Relaxed structures from a DFT study of interstitial Ag in GaAl7N8 (Cm)

They can include metastable forms and reference structures, such as a clean host or a free molecule. Learned potentials proposed many of the starting structures, and made any amorphous part.

A periodic cell (AgAl28Ga4N32, charge +3, atomic moments summing to 1.6 μB), relaxed in r2SCAN with forces of up to 0.12 eV/Å left:
65
Lattice="-5.0094 -6.2314 -5.3961 5.0094 -6.2314 5.3961 -5.0098 -6.2314 5.3975" pbc="T T T"
Al -5.028 -7.774 -2.708
N -4.381 -9.395 -1.878
Al -2.385 -9.207 -1.834
N -4.41 -6.239 -1.824
Al -2.512 -6.194 -1.826
Al -2.48 -3.091 -1.824
N -7.104 -12.451 0.027
N -1.861 -12.445 0.012
N -6.981 -9.331 -0.026
Ga -5.059 -9.315 -0.023
N -1.886 -9.328 -0.007
N -1.949 -6.208 -0.032
N -1.91 -3.09 -0.03
Al -5.241 -12.523 0.087
Ga -9.832 -12.438 0.116
N -4.366 -7.761 0.837
Al -2.494 -7.761 0.848
Al -2.551 -4.647 0.808
N -4.389 -10.958 0.874
Al -7.54 -10.847 0.924
N 0.6 -10.813 0.944
N 0.613 -7.794 0.925
N 0.587 -4.64 0.915
N 0.587 -1.624 0.925
Al -2.405 -10.843 1.022
Al -4.856 -7.941 2.589
Al -0.075 -7.846 2.648
N -2.108 -4.62 2.648
Al -0.248 -4.617 2.562
Al -4.99 -13.973 2.686
N -1.903 -14.006 2.683
N -6.884 -13.947 2.664
N -6.901 -10.887 2.683
Al -5.013 -10.931 2.711
Al 0.026 -10.886 2.734
N -2.006 -7.81 2.677
N -1.86 -10.894 2.759
N -4.368 -12.453 3.548
N 0.633 -9.312 3.546
N -4.532 -6.249 3.53
N -4.435 -15.517 3.601
Al -2.552 -15.513 3.591
Al -2.483 -12.458 3.61
N -4.382 -9.403 3.588
Al -2.505 -9.37 3.63
Al -2.501 -6.227 3.571
N -0.034 -6.235 3.573
Ag 1.652 -5.131 4.198
Al -4.994 -15.537 5.397
Ga -5.011 -12.457 5.372
N -1.908 -12.458 5.405
Al -0.013 -12.457 5.363
Al -5.024 -9.358 5.365
N -1.968 -9.339 5.417
Ga -0.024 -9.319 5.362
N 0.586 -10.917 6.244
Al -2.504 -13.999 6.296
Al -2.524 -10.916 6.286
Al -2.548 -7.814 6.316
Al 2.491 -7.794 6.282
N 0.595 -7.737 6.293
N -1.771 -14.088 8.03
Al 0.181 -10.795 8.027
N -1.802 -10.868 8.075
Al -1.458 -12.565 8.924

A periodic cell (AgAl28Ga4N32, charge -1), relaxed in r2SCAN with forces of up to 0.25 eV/Å left:
65
Lattice="-5.0094 -6.2314 -5.3961 5.0094 -6.2314 5.3961 -5.0098 -6.2314 5.3975" pbc="T T T"
Al -5.007 -7.735 -2.772
N -4.535 -9.345 -1.961
Al -7.34 -9.338 -1.911
Al -2.665 -9.315 -1.866
N -4.42 -6.243 -1.787
Al -2.521 -6.247 -1.758
Al -2.488 -3.111 -1.75
Ag -1.069 -10.601 -0.321
N -2.781 -12.454 0.03
Ga -9.655 -12.404 -0.007
N -6.987 -9.299 -0.03
Ga -4.894 -9.278 -0.043
N -2.661 -9.307 0.022
N -1.947 -6.269 0.037
Ga 0.012 -6.309 0.014
N -1.888 -3.081 0.045
N 0.762 -7.833 0.921
Al -2.488 -4.676 0.893
N 0.614 -4.659 0.853
N 0.719 -1.603 0.909
Al -6.982 -10.986 1.012
N -4.799 -10.912 1.034
Al -2.63 -7.75 0.952
N -4.544 -7.679 0.963
Al -2.907 -10.921 1.061
N -1.866 -13.97 2.643
Al 0.07 -10.917 2.633
N -1.853 -7.858 2.648
Al 0.02 -7.854 2.632
N -1.859 -4.69 2.648
Al -0.013 -4.703 2.605
N -6.91 -14.031 2.746
N -1.926 -10.91 2.69
Al -5.003 -14.088 2.765
Al -4.984 -7.773 2.761
N -6.83 -10.919 2.928
Al -5.019 -10.916 2.888
N 0.503 -6.257 3.443
N -4.161 -6.286 3.461
N -4.222 -15.6 3.556
N -4.352 -12.514 3.581
Al -2.466 -12.473 3.596
N 0.631 -9.361 3.567
N -4.37 -9.332 3.623
Al -2.476 -9.348 3.596
Al -2.319 -6.271 3.57
Al 2.393 -6.226 3.593
N -1.886 -12.421 5.381
Al -0.009 -12.42 5.388
N -1.947 -9.371 5.382
Ga -0.019 -9.403 5.392
Al -4.985 -9.317 5.408
N -1.734 -6.318 5.353
Al 0.216 -6.33 5.365
Al -4.025 -15.688 5.451
N 0.639 -10.951 6.311
Al -2.514 -10.899 6.274
Al -2.389 -7.793 6.293
Al 2.392 -7.803 6.317
Al -2.34 -13.936 6.359
N 0.507 -7.903 6.398
N -3.83 -17.182 6.533
Al 0.092 -10.951 8.123
N -1.921 -10.9 8.069
N -1.868 -13.997 8.179

A periodic cell (AgAl28Ga4N32, charge -1), relaxed in r2SCAN with forces of up to 0.15 eV/Å left:
65
Lattice="-5.0094 -6.2314 -5.3961 5.0094 -6.2314 5.3961 -5.0098 -6.2314 5.3975" pbc="T T T"
Al -4.983 -7.752 -2.685
N -4.378 -9.312 -1.829
Al -2.421 -9.314 -1.796
N -4.405 -6.225 -1.753
Al -2.484 -6.234 -1.753
Al -2.499 -3.152 -1.717
N -1.496 -9.461 -0.199
N -7.228 -9.407 -0.078
Ga -5.256 -9.398 -0.103
N -6.915 -12.44 0.015
Al -5.022 -12.442 -0.006
Ga -0.024 -12.418 0.031
N -1.763 -6.192 -0.025
Al -0.015 -3.063 0.037
N -1.963 -12.377 0.057
N -1.911 -3.102 0.063
Al -7.511 -10.948 0.948
N -4.466 -10.912 0.893
Al -2.467 -10.689 0.905
Al -1.457 -7.84 0.921
N 0.576 -7.783 0.91
N -5.483 -7.678 0.924
Al -2.481 -4.718 0.895
N 0.618 -4.554 0.949
N 0.612 -1.548 0.934
N 0.669 -10.917 0.98
Ag -3.566 -8.374 1.266
Al -5.014 -13.99 2.648
N -6.91 -13.984 2.677
N -1.866 -13.981 2.685
N -6.903 -10.89 2.728
Al -5.021 -10.852 2.683
N -1.851 -10.863 2.692
Al 0.02 -10.895 2.718
N -1.88 -4.664 2.681
Al 0.009 -4.635 2.699
Al -5.28 -7.713 2.82
Al 0.321 -7.738 2.844
N -1.526 -7.68 2.896
N -4.346 -15.548 3.43
Al -2.508 -15.558 3.473
N -4.374 -12.428 3.458
Al -2.504 -12.395 3.503
Al -2.472 -9.238 3.473
N 0.667 -9.403 3.609
N -4.499 -9.291 3.636
N -4.399 -6.213 3.571
Al -2.442 -6.226 3.593
N 0.65 -6.087 3.649
Al 2.49 -6.093 3.673
Al -4.657 -15.664 5.284
Ga -4.819 -12.323 5.311
N -2.117 -12.295 5.299
Al -0.186 -12.39 5.359
N -1.97 -9.283 5.355
Ga -0.025 -9.34 5.394
Al -2.367 -13.947 6.293
N 0.616 -10.967 6.282
Al -2.533 -10.797 6.277
Al -2.511 -7.753 6.282
N 0.613 -7.738 6.276
Al 2.504 -7.739 6.292
N -1.882 -10.876 8.044
Al 0.01 -10.895 8.057
N -2.168 -13.969 8.268

A periodic cell (AgAl28Ga4N32, charge -1), relaxed in r2SCAN with forces of up to 0.14 eV/Å left:
65
Lattice="-5.0094 -6.2314 -5.3961 5.0094 -6.2314 5.3961 -5.0098 -6.2314 5.3975" pbc="T T T"
Al -5.044 -7.751 -2.583
Al -2.267 -3.11 -1.851
N -4.372 -9.328 -1.821
Al -2.482 -9.334 -1.8
N -4.425 -6.183 -1.768
Al -2.527 -6.213 -1.791
N -6.993 -12.42 0.035
N -1.929 -12.404 -0.038
Ga -0.022 -12.383 -0.022
N -6.974 -9.324 0.034
Ga -5.028 -9.345 0.011
N -1.914 -9.335 -0.001
Al -0.012 -9.325 0.014
Ga -0.036 -6.275 0.002
N -1.954 -6.249 -0.024
N -1.838 -3.11 0.02
Al -7.552 -10.871 0.928
N -4.394 -10.935 0.892
Al -2.508 -10.898 0.885
N 0.585 -10.84 0.916
Al -2.534 -7.777 0.865
N 0.615 -7.821 0.92
N -4.417 -7.734 0.879
Al -2.339 -4.695 0.947
N 0.431 -4.76 1.016
N 0.379 -1.465 1.02
Al -5.05 -10.969 2.64
N -1.969 -7.774 2.644
Al -5.034 -7.724 2.64
N -6.926 -14.001 2.709
Al -4.982 -14.001 2.694
N -6.889 -10.974 2.67
N -1.924 -10.894 2.69
Al 0.02 -10.855 2.715
Al 0.091 -7.804 2.735
N -1.875 -14.013 2.828
Al -0.022 -4.669 2.779
N -1.896 -4.637 2.779
N 0.917 -9.387 3.388
N -4.653 -9.347 3.445
Al -2.796 -9.433 3.484
N -4.437 -15.562 3.616
Al -2.536 -15.557 3.638
N -4.389 -12.441 3.592
Al -2.504 -12.444 3.625
N -4.407 -6.21 3.553
Al -2.538 -6.185 3.59
N 0.647 -6.191 3.601
Al 2.52 -6.193 3.58
Ag -1.24 -8.29 4.776
N -1.91 -12.405 5.425
Al 0.008 -12.397 5.418
Al -4.851 -9.361 5.423
N -2.936 -9.388 5.409
Ga 0.588 -9.365 5.429
Al 0.088 -6.293 5.412
Al -2.511 -13.986 6.308
Al -2.66 -10.924 6.335
N 0.788 -11.003 6.389
Al -2.775 -7.74 6.436
Al 2.735 -7.734 6.366
N 0.911 -7.627 6.481
N -1.879 -13.936 8.067
N -1.89 -10.867 8.068
Al 0.012 -10.87 8.077

A periodic cell (AgAl28Ga4N32, atomic moments summing to 0.7 μB), relaxed in r2SCAN with forces of up to 0.15 eV/Å left:
65
Lattice="-5.0094 -6.2314 -5.3961 5.0094 -6.2314 5.3961 -5.0098 -6.2314 5.3975" pbc="T T T"
Al -5.005 -7.73 -2.678
N -4.407 -9.334 -1.875
Al -2.521 -9.372 -1.827
Al -2.301 -6.368 -1.713
N -4.217 -6.306 -1.74
Al -2.236 -3.01 -1.713
Ga -5.04 -9.269 -0.066
Ga -0.008 -12.433 0.017
N -1.961 -9.373 -0.013
N -6.953 -9.277 -0.042
N -1.95 -6.242 0.101
Ga -0.029 -6.244 0.091
N -1.897 -3.111 0.123
Al -0.039 -3.095 0.11
Al -7.258 -10.919 0.779
N -4.676 -10.941 0.798
Al -2.785 -10.946 0.811
Al -2.535 -7.81 0.93
N 0.618 -7.831 0.934
N -4.414 -7.746 0.926
Al -2.535 -4.672 0.945
N 0.618 -4.64 0.941
N 0.595 -1.558 0.947
Ag -0.995 -10.2 2.279
N -6.905 -14.094 2.669
Al -5.043 -14.096 2.688
N -1.916 -13.973 2.725
N -6.996 -10.927 2.723
Al -4.855 -10.931 2.717
N -2.896 -10.93 2.722
Al 1.052 -10.944 2.731
N -1.95 -7.823 2.732
Al 0.037 -7.835 2.719
Al -5.05 -7.716 2.683
N -1.915 -4.669 2.728
Al -0.02 -4.673 2.711
N -4.423 -15.606 3.591
Al -2.527 -15.561 3.582
N -4.612 -12.583 3.639
Al -2.679 -12.504 3.633
N -4.408 -6.216 3.559
Al -2.524 -6.235 3.592
N 0.576 -6.24 3.568
Al 2.472 -6.223 3.575
N -4.685 -9.253 3.676
Al -2.784 -9.295 3.685
N 0.882 -9.25 3.671
Al -0.042 -6.311 5.34
Al -4.96 -15.61 5.405
N -1.915 -12.449 5.364
Al 0.012 -12.444 5.364
N -1.995 -9.353 5.385
Ga -0.007 -9.36 5.37
N -1.899 -6.32 5.352
N 3.007 -6.221 5.388
N -4.137 -17.141 6.189
Al -2.511 -13.999 6.288
Al -2.504 -10.913 6.297
N 0.585 -10.937 6.323
Al -2.529 -7.799 6.306
N 0.599 -7.764 6.33
Al 2.482 -7.773 6.333
N -1.895 -13.949 8.055
N -1.915 -10.916 8.089
Al -0.021 -10.911 8.098

A periodic cell (AgAl56Ga8N64, charge +2, atomic moments summing to 0.8 μB), relaxed in r2SCAN:
129
Lattice="-10.0192 -6.2314 0.0014 10.0192 -6.2314 -0.0014 -0.0004 -6.2314 10.7936" pbc="T T T"
N 3.052 -9.351 0.004
N -1.908 -9.347 0.01
Al -0.004 -9.349 0.008
N -6.91 -6.234 0.01
Al -5.009 -6.233 0.007
N -1.961 -6.237 0
N 3.109 -6.237 0.008
N 8.07 -6.224 0
N -1.898 -3.123 0.005
Al 0.009 -3.12 0.003
Ga 0.001 0 0.001
Al -2.52 -10.9 0.898
N 0.61 -10.875 0.924
Al 2.502 -10.918 0.895
Al -7.507 -7.791 0.903
N -4.411 -7.759 0.923
Al -2.523 -7.795 0.901
N 0.605 -7.82 0.923
Al 2.491 -7.788 0.883
N 5.651 -7.751 0.87
Al 7.543 -7.786 0.875
N -4.397 -4.706 0.926
Al -2.504 -4.681 0.891
Al 2.511 -4.677 0.897
N 5.609 -4.705 0.916
N 0.624 -4.645 0.915
N 0.622 -1.593 0.914
Al 5.07 -7.765 2.598
Al -5.02 -10.889 2.69
N -1.942 -10.906 2.69
Al -0.063 -10.928 2.672
N 3.104 -10.904 2.703
Al -9.985 -7.773 2.684
N -6.924 -7.788 2.707
Al -5.02 -7.787 2.7
N -1.942 -7.787 2.692
Al -0.062 -7.774 2.674
N 3.105 -7.81 2.694
N 8.156 -7.761 2.672
Al -5.01 -4.68 2.698
N -1.865 -4.705 2.676
Al 0.024 -4.693 2.68
N 3.097 -4.676 2.702
N 0.478 -9.352 3.514
Al 2.313 -9.409 3.482
N 5.74 -9.356 3.538
Al 7.652 -9.348 3.46
Al -2.49 -12.455 3.584
N 0.592 -12.45 3.592
Al 2.494 -12.464 3.596
Al -7.511 -9.346 3.598
N -4.437 -9.345 3.603
Al -2.53 -9.346 3.59
N -4.405 -6.223 3.568
Al -2.513 -6.238 3.586
N 0.587 -6.247 3.593
Al 2.474 -6.218 3.579
N 5.627 -6.228 3.556
N 0.587 -3.119 3.565
Ag 4.133 -8.338 4.839
Al -0.002 -12.459 5.377
N 3.041 -12.466 5.406
Ga 4.998 -12.463 5.399
N -1.896 -12.43 5.381
Ga -4.956 -12.34 5.422
Ga -10.009 -9.354 5.402
N -6.936 -9.35 5.403
Ga -0.028 -9.353 5.399
N 2.486 -9.393 5.423
Al 6.04 -9.438 5.443
N 7.956 -9.368 5.405
Al -5.022 -9.318 5.398
N -1.978 -9.347 5.391
N -1.9 -6.273 5.375
Al -0.021 -6.234 5.374
N 3.024 -6.231 5.417
N 0.574 -13.993 6.317
Al 2.494 -14.032 6.31
N 0.536 -10.965 6.348
Al -7.535 -10.885 6.321
Al -2.488 -10.88 6.318
N -4.386 -10.818 6.348
N -4.41 -7.813 6.322
Al -2.516 -7.808 6.309
N 0.573 -4.71 6.322
Al -2.366 -13.912 6.373
Al 7.647 -11.061 6.4
Al 2.42 -10.986 6.362
N 5.735 -10.953 6.366
N 5.754 -7.775 6.359
N 0.477 -7.728 6.358
Al 2.307 -7.73 6.424
Al -5.003 -14.027 8.108
N -1.86 -14.011 8.14
Al 0.032 -14.017 8.131
N 3.099 -14.025 8.097
Al 5.004 -14.019 8.099
Al -9.987 -10.914 8.138
N -6.922 -10.906 8.101
Al -5.02 -10.898 8.119
N -1.919 -10.91 8.113
Al -0.028 -10.909 8.131
N 3.118 -10.904 8.095
Al 5.016 -10.902 8.101
N -1.943 -7.787 8.115
Al -0.062 -7.787 8.145
N 3.111 -7.798 8.098
N 8.163 -10.923 8.153
N 5.644 -9.348 8.948
Al -2.478 -15.58 9.011
N 0.604 -15.58 9.007
Al 2.501 -15.578 8.999
Al -7.493 -12.465 9.015
N -4.427 -12.465 8.996
Al -2.524 -12.459 9.01
N 0.637 -12.454 8.965
Al 2.528 -12.465 9.005
N 5.592 -12.458 8.991
Al 7.489 -12.471 9.017
Al -2.514 -9.352 9.008
Al 2.487 -9.355 8.994
N -4.403 -9.346 8.961
N 0.583 -9.346 8.993
N 0.635 -6.247 8.965
Ga -0.009 -12.463 10.792
Al 5.008 -12.452 10.777
Ga -5.018 -9.357 10.787
N 3.052 -9.35 10.785
Ga 5.002 -9.345 10.784

A periodic cell (AgAl28Ga4N32, charge +2, atomic moments summing to 0.8 μB), relaxed in r2SCAN with forces of up to 0.15 eV/Å left:
65
Lattice="-5.0094 -6.2314 -5.3961 5.0094 -6.2314 5.3961 -5.0098 -6.2314 5.3975" pbc="T T T"
Al -5.027 -7.826 -2.635
Al -2.361 -3.142 -1.905
N -4.399 -9.38 -1.82
Al -2.509 -9.368 -1.787
N -4.436 -6.251 -1.791
Al -2.533 -6.265 -1.8
N -1.948 -12.434 -0.008
N -6.987 -9.363 0.015
Ga -5.044 -9.385 0.009
N -1.917 -9.368 0.004
Al -0.019 -9.368 -0.01
Al -4.966 -6.334 0.036
N -1.989 -6.295 -0.008
Ga -0.059 -6.31 -0.01
N -2.009 -3.12 0.029
Al 0.002 -3.137 0.021
N -4.421 -10.961 0.92
Al -7.518 -10.935 0.883
Al -2.539 -10.899 0.885
N 0.618 -10.897 0.871
N 0.576 -7.855 0.927
N -4.403 -7.823 0.939
Al -2.516 -7.84 0.908
Al -2.383 -4.787 0.981
N 0.401 -4.713 0.97
N 0.486 -1.573 0.951
Al 0.048 -10.951 2.607
N -6.932 -14.044 2.704
Al -5.032 -14.043 2.715
N -6.933 -10.976 2.677
Al -5.058 -10.975 2.674
N -1.943 -10.908 2.704
Al -5.073 -7.771 2.678
N -1.936 -7.826 2.716
Al -0.023 -7.819 2.708
N -1.894 -14.042 2.776
N -1.929 -4.699 2.774
Al -0.058 -4.707 2.784
N 0.725 -9.368 3.496
Al -2.761 -9.306 3.493
N -4.41 -6.258 3.545
N -4.45 -15.597 3.59
Al -2.551 -15.601 3.623
N -4.419 -12.484 3.578
Al -2.541 -12.499 3.618
N -4.622 -9.37 3.56
Al -2.522 -6.267 3.62
N 0.564 -6.275 3.619
Al 2.462 -6.249 3.609
Ag -0.936 -10.358 4.815
N -1.95 -12.467 5.438
N -2.614 -9.331 5.432
N -1.92 -6.276 5.412
Al -0.014 -6.258 5.409
Ga 0.959 -9.248 5.46
Al -2.551 -14.051 6.306
Al -2.75 -10.987 6.426
N 0.697 -10.997 6.36
Al -2.606 -7.734 6.361
N 0.709 -7.685 6.389
Al 2.642 -7.675 6.399
N -1.93 -13.996 8.079
N -1.94 -10.928 8.102
Al -0.027 -10.921 8.103
Ga -0.021 -12.452 10.75

A periodic cell (AgAl28Ga4N32, charge +3, net moment 2 μB), relaxed in HSE06:
65
Lattice="-5.0094 -6.2314 -5.3961 5.0094 -6.2314 5.3961 -5.0098 -6.2314 5.3975" pbc="T T T"
Al -4.898 -7.731 -2.591
N -4.384 -9.379 -1.832
Al -2.486 -9.378 -1.778
N -4.387 -6.203 -1.768
Al -2.489 -6.217 -1.8
N -6.962 -9.378 -0.02
Ga -5.019 -9.378 0.013
N -1.895 -9.378 0.001
Al 0.003 -9.379 0.005
Al -5.045 -6.298 -0.009
N -1.958 -6.237 -0.01
N -2.472 -3.147 -0.039
N -4.39 -10.972 0.891
Al -7.519 -10.922 0.882
Al -2.501 -10.937 0.857
N 0.616 -10.922 0.895
N -4.39 -7.785 0.892
Al -2.501 -7.819 0.857
N 0.616 -7.835 0.895
Al -2.731 -4.822 0.887
N 0.695 -4.695 0.928
N 0.695 -1.598 0.928
Ag -0.833 -3.146 1.293
N -1.89 -14.072 2.644
N -1.867 -10.982 2.635
N -1.867 -7.774 2.635
N -1.89 -4.685 2.644
N -6.927 -14.035 2.747
Al 0.011 -10.953 2.656
N -6.898 -10.925 2.673
Al -4.996 -10.935 2.666
Al -4.996 -7.821 2.666
Al 0.011 -7.804 2.656
Al -5.042 -14.048 2.756
Al 0.11 -4.794 2.804
Al -2.365 -9.378 3.373
N -4.387 -12.483 3.55
N -4.295 -9.378 3.47
N 0.541 -9.378 3.517
Al 2.459 -9.378 3.486
N -4.386 -6.273 3.55
N -4.427 -15.61 3.596
Al -2.548 -15.61 3.619
Al -2.503 -12.475 3.57
Al -2.503 -6.282 3.571
N 0.624 -6.322 3.627
Al 2.521 -6.309 3.595
Al -3.987 -9.378 5.232
N -2.082 -9.379 5.342
Ga -5.026 -12.495 5.373
N -1.918 -12.53 5.356
Ga -0.003 -9.378 5.357
Ga -5.026 -6.262 5.373
N 3.052 -6.287 5.386
N -1.918 -6.227 5.356
Al -0.035 -6.227 5.386
Al -2.509 -14.066 6.277
N 0.425 -10.986 6.334
N 0.424 -7.771 6.334
Al -2.334 -7.734 6.35
Al 2.278 -7.702 6.283
Al -2.335 -11.022 6.35
N -1.888 -14.064 8.069
N -1.918 -10.952 8.144
Al -0.033 -10.941 8.153

A periodic cell (AgAl28Ga4N32, charge +2, net moment 1 μB), relaxed in HSE06 with forces of up to 0.15 eV/Å left:
65
Lattice="-5.0094 -6.2314 -5.3961 5.0094 -6.2314 5.3961 -5.0098 -6.2314 5.3975" pbc="T T T"
Al -4.932 -7.76 -2.643
Al -7.534 -9.377 -1.797
N -4.389 -9.378 -1.837
Al -2.491 -9.379 -1.784
N -4.39 -6.226 -1.782
Al -2.493 -6.226 -1.799
N -6.961 -9.377 -0.019
Ga -5.015 -9.379 0.005
N -1.896 -9.378 -0.001
Al -5.042 -6.315 -0.02
N -1.957 -6.233 -0.004
N -4.381 -10.967 0.902
Al -7.512 -10.923 0.879
Al -2.493 -10.935 0.864
N 0.621 -10.914 0.892
N -4.381 -7.79 0.902
Al -2.493 -7.821 0.864
N 0.62 -7.842 0.894
Al -2.736 -4.826 0.913
N 0.75 -4.715 0.935
N 0.75 -1.58 0.935
Ag -0.896 -3.148 1.106
N -1.871 -10.983 2.644
N -1.871 -7.773 2.644
N -1.911 -14.05 2.662
Al 0.006 -10.968 2.652
N -6.901 -10.923 2.679
Al -4.993 -10.928 2.68
Al -4.993 -7.829 2.68
Al 0.005 -7.79 2.653
N -1.911 -4.705 2.662
N -6.911 -14.036 2.757
Al -5.035 -14.045 2.764
Al 0.077 -4.766 2.754
Al -2.355 -9.378 3.391
N -4.285 -9.378 3.494
N 0.518 -9.379 3.505
Al 2.434 -9.378 3.475
N -4.415 -15.61 3.598
N -4.39 -12.477 3.557
Al -2.5 -12.49 3.578
N -4.391 -6.279 3.558
Al -2.501 -6.266 3.578
N 0.617 -6.299 3.616
Al 2.514 -6.299 3.597
Al -3.96 -9.379 5.272
N 2.44 -9.378 5.334
Al -5.006 -15.609 5.4
Ga -5.004 -12.475 5.39
N -1.902 -12.538 5.358
N -2.058 -9.378 5.353
Ga 0.002 -9.378 5.367
Ga -5.005 -6.282 5.392
N 3.052 -6.292 5.392
N -1.904 -6.218 5.358
Al -0.034 -6.212 5.377
Al -2.503 -14.063 6.275
N 0.418 -11.002 6.336
N 0.42 -7.755 6.337
Al 2.275 -7.7 6.309
Al -2.342 -11.045 6.358
Al -2.341 -7.711 6.359
N -1.892 -14.064 8.075
N -1.902 -10.952 8.153
Al -0.026 -10.942 8.159

A periodic cell (AgAl28Ga4N32, charge +1), relaxed in HSE06 with forces of up to 0.18 eV/Å left:
65
Lattice="-5.0094 -6.2314 -5.3961 5.0094 -6.2314 5.3961 -5.0098 -6.2314 5.3975" pbc="T T T"
Al -4.952 -7.785 -2.667
Al -7.526 -9.378 -1.807
N -4.389 -9.378 -1.831
Al -2.496 -9.379 -1.775
N -4.401 -6.24 -1.79
Al -2.503 -6.226 -1.794
Al -5.047 -12.435 -0.02
N -6.968 -9.378 -0.016
Ga -5.022 -9.378 0.003
N -1.9 -9.378 0.01
Al 0.002 -9.377 0.004
Al -5.047 -6.323 -0.021
N -1.965 -6.229 0.001
N -4.389 -10.959 0.905
Al -7.517 -10.923 0.888
Al -2.501 -10.943 0.869
N 0.616 -10.921 0.883
N -4.39 -7.798 0.906
Al -2.502 -7.813 0.869
N 0.615 -7.834 0.884
Al -2.738 -4.79 0.909
N 0.783 -4.713 0.943
Ag -0.883 -3.143 0.939
N 0.784 -1.581 0.944
N -1.877 -10.997 2.64
Al -0.005 -10.976 2.64
N -1.877 -7.757 2.641
Al -0.005 -7.782 2.643
N -1.918 -14.051 2.668
N -6.909 -10.915 2.69
Al -4.994 -10.918 2.689
Al -4.993 -7.839 2.689
N -1.917 -4.705 2.668
Al 0.056 -4.739 2.728
N -6.908 -14.037 2.775
Al -5.036 -14.039 2.771
Al -2.305 -9.377 3.401
N -4.247 -9.379 3.485
N 0.471 -9.38 3.45
Al 2.399 -9.377 3.524
N -4.413 -15.61 3.601
N -4.394 -12.469 3.566
Al -2.503 -12.499 3.58
N -4.395 -6.287 3.567
Al -2.505 -6.257 3.581
N 0.606 -6.283 3.606
Al 2.504 -6.3 3.603
Al -3.914 -9.379 5.268
Ga -5.006 -12.455 5.397
N -1.906 -12.546 5.361
N -2.026 -9.379 5.355
Ga 0.153 -9.379 5.365
N 2.349 -9.379 5.353
Ga -5.006 -6.301 5.399
N 3.044 -6.296 5.397
N -1.906 -6.21 5.361
Al -2.508 -14.065 6.284
Al 2.27 -7.735 6.304
Al -2.302 -11.036 6.361
N 0.397 -11.038 6.355
Al -2.301 -7.721 6.361
N 0.397 -7.721 6.356
N -1.899 -14.072 8.085
N -1.899 -10.952 8.171
Al -0.026 -10.95 8.167

A periodic cell (AgAl28Ga4N32, net moment 1 μB), relaxed in HSE06:
65
Lattice="-5.0094 -6.2314 -5.3961 5.0094 -6.2314 5.3961 -5.0098 -6.2314 5.3975" pbc="T T T"
Al -5.03 -7.728 -2.779
N -4.621 -9.35 -1.976
Al -2.749 -9.398 -1.931
Al -7.301 -9.348 -1.95
N -4.424 -6.221 -1.829
Al -2.535 -6.242 -1.808
Ag -0.976 -8.564 -0.505
N -1.959 -12.418 -0.004
N -7.037 -9.356 -0.01
Ga -4.863 -9.363 -0.018
N -2.801 -9.386 -0.013
N -2.013 -6.242 0.004
N -1.902 -3.111 0.003
Al -2.659 -10.943 0.919
Al -2.524 -4.663 0.878
N 0.615 -4.646 0.87
N 0.601 -1.566 0.86
Al -7.299 -11.026 0.967
N -4.591 -11.028 0.963
N 0.813 -10.947 0.959
N -4.632 -7.673 0.966
Al -2.744 -7.743 0.971
N 0.899 -7.715 1.026
N -1.882 -13.954 2.636
N -1.891 -10.88 2.641
Al 0.022 -10.883 2.648
N -1.883 -4.741 2.637
Al -0.03 -4.74 2.62
N -6.95 -14.036 2.658
Al -4.942 -14.027 2.674
N -1.916 -7.793 2.664
Al 0.025 -7.793 2.662
N -6.889 -10.913 2.777
Al -5.018 -10.912 2.754
Al -5.024 -7.765 2.782
N -4.173 -15.608 3.459
N -4.351 -12.453 3.543
N 0.613 -9.344 3.545
Al -2.471 -12.432 3.559
N -4.397 -9.342 3.588
Al -2.499 -9.347 3.561
Al 2.506 -9.344 3.61
N -4.384 -6.198 3.562
Al -2.495 -6.238 3.575
N 0.592 -6.228 3.587
Al 2.488 -6.211 3.596
N -1.874 -12.394 5.336
N -1.885 -6.292 5.346
Ga -5.005 -18.626 5.388
Al -3.97 -15.599 5.429
Ga -4.959 -12.5 5.388
Al -0.009 -12.391 5.351
Al -5.01 -9.342 5.382
N -1.958 -9.346 5.361
Ga -0.013 -9.342 5.374
Al -0.014 -6.287 5.361
Al -2.506 -10.897 6.259
N 0.6 -10.912 6.295
Al -2.523 -7.8 6.253
N 0.624 -7.771 6.282
Al 2.511 -7.774 6.261
Al -2.24 -13.905 6.368
N -1.923 -10.896 8.068
Al 0.02 -10.878 8.086
N -1.866 -14.009 8.196

A periodic cell (AgAl28Ga4N32, charge -1), relaxed in HSE06:
65
Lattice="-5.0094 -6.2314 -5.3961 5.0094 -6.2314 5.3961 -5.0098 -6.2314 5.3975" pbc="T T T"
Al -4.932 -7.776 -2.675
Al -2.355 -3.134 -1.927
Al -7.497 -9.338 -1.791
N -4.355 -9.347 -1.849
Al -2.464 -9.339 -1.811
N -4.417 -6.194 -1.803
Al -2.525 -6.189 -1.791
Ga -0.056 -6.223 -0.059
Al -4.964 -12.321 0.021
N -6.948 -9.355 0.004
Ga -5.01 -9.286 -0.031
N -1.868 -9.336 -0.013
N -1.977 -6.206 -0.002
N -1.847 -3.095 -0.022
N 0.619 -7.766 0.834
Al -7.493 -10.92 0.894
Al -2.486 -10.903 0.861
N 0.648 -10.907 0.867
N -4.367 -10.797 0.882
Al -2.5 -7.782 0.868
N -4.379 -7.74 0.877
N 0.51 -4.674 0.926
Al -2.504 -4.64 0.898
N 0.606 -1.575 0.924
N -4.06 -13.451 1.158
Al -5.023 -14.062 2.627
Al 0.005 -10.922 2.636
Al 0.01 -7.767 2.576
N -6.837 -10.948 2.658
Al -4.955 -10.933 2.658
N -1.897 -10.926 2.657
Al -4.965 -7.778 2.65
N -1.883 -7.809 2.667
N -1.901 -4.662 2.711
Al -0.02 -4.641 2.697
N -6.983 -13.962 2.753
N -1.794 -14.035 2.762
N 0.785 -9.367 3.122
Al -2.524 -9.378 3.538
N -4.434 -9.344 3.535
N -4.36 -15.589 3.649
N -4.392 -12.459 3.576
Al -2.509 -12.482 3.566
N -4.312 -6.282 3.562
Al -2.433 -6.251 3.585
N 0.609 -6.184 3.553
Al 2.525 -6.233 3.565
Ag 0.803 -8.451 4.899
N 3.168 -6.174 5.319
Al -4.971 -15.576 5.404
N -1.917 -12.484 5.373
Al -0.007 -12.456 5.381
N -2.262 -9.461 5.362
Al -4.933 -9.348 5.369
N -1.861 -6.251 5.395
Ga -4.943 -6.235 5.359
Al -2.505 -14.027 6.273
Al -2.67 -11.032 6.283
Ga -0.596 -9.553 6.334
Al -2.504 -7.798 6.316
N 0.638 -11.073 6.387
Al 2.718 -7.677 6.362
N -1.839 -13.981 8.042
N -1.889 -10.916 8.055
Al 0.075 -10.947 8.185
